DFT results

the nitrogen-on-oxygen substitutional defect in InGaZnO₄ (amorphous, 270 K/ps cooling) (in the 0 charge state, where nitrogen bonds to gallium at 1.90 Å and to indium atoms at 2.16 and 2.21 Å) was studied in r2SCAN meta-GGA (remark: a learned potential made the glass), where its net charge on that N (Bader partitioning) equals -1.12 e.